gas-phase dissociative electron attachment e⁻ + S(NHMe)(NEtMe) → S(NHMe) + NEtMe⁻; B2GP-PLYP-D3(BJ)//ωB97X-D3(BJ) (remark: not checked against measurements); thermochemical threshold at 0 K: 1.47 eV
gas-phase dissociative electron attachment e⁻ + La(NH2)(NEtMe)2 → La(NH2)(NEtMe)⁻ + NEtMe; ωB97M-V//ωB97X-D3(BJ) (remark: not checked against measurements); thermochemical threshold at 0 K: 2.89 eV
the gas-phase dissociative ionization e⁻ + MgCp(OSiMe3) → MgCp + OSiMe3⁺ (rearranged) + 2 e⁻; r²SCAN-D4//ωB97X-D3(BJ) (remark: not checked against measurements); thermochemical threshold at 0 K: 10.90 eV
gas-phase dissociative ionization e⁻ + IrCp(NCMe) → Ir(NCMe)⁺ + Cp + 2 e⁻, NCMe: acetonitrile; PBE0-D3(BJ)//ωB97X-D3(BJ) (remark: not checked against measurements); thermochemical threshold at 0 K: 11.63 eV
gas-phase dissociative ionization e⁻ + Se(NEt2)(OH) → Se(OH) + NEt2⁺ (rearranged) + 2 e⁻; ωB97M-V//ωB97X-D3(BJ) (remark: not checked against measurements); thermochemical threshold at 0 K: 7.28 eV
gas-phase dissociative electron attachment e⁻ + MgCp(vinyl) → MgCp + C2H3⁻; ωB97M-V//ωB97X-D3(BJ) (remark: not checked against measurements); thermochemical threshold at 0 K: 2.49 eV
the gas-phase dissociative ionization e⁻ + SnEt2Cl2 → SnEt2Cl + Cl⁺ + 2 e⁻; CCSD(T)//ωB97X-D3(BJ) (remark: not checked against measurements); thermochemical threshold at 0 K: 16.98 eV
gas-phase dissociative ionization e⁻ + BMe2(OPh) → BMe2 + OPh⁺ + 2 e⁻; ωB97M-V//ωB97X-D3(BJ) (remark: not checked against measurements); thermochemical threshold at 0 K: 13.66 eV
gas-phase ion-pair formation e⁻ + Hf(NMe2)3(OAc) → Hf(NMe2)3⁺ + OAc⁻ + e⁻; ωB97M-V//ωB97X-D3(BJ) (remark: not checked against measurements); thermochemical threshold at 0 K: 8.03 eV
gas-phase dissociative ionization e⁻ + CoCp(C2Me2)(CO) → CoCp(CO) + MeC≡CMe⁺ + 2 e⁻, C2Me2: 2-butyne; r²SCAN-D4//ωB97X-D3(BJ) (remark: not checked against measurements; the double hybrid and the other functionals disagree); thermochemical threshold at 0 K: 10.29 eV
gas-phase reaction e + Ni(CO)3(PH3) → CO⁺ + Ni(CO)2(PH3) + 2e; CCSD(T)//ωB97X-D3(BJ) (remark: not checked against measurements; some of this molecule's thresholds have a large triples correction); thermochemical threshold at 0 K: 15.35 eV
gas-phase dissociative ionization e⁻ + YPhCl2 → YCl2 + Ph⁺ + 2 e⁻; ωB97M-V//ωB97X-D3(BJ) (remark: not checked against measurements); thermochemical threshold at 0 K: 11.58 eV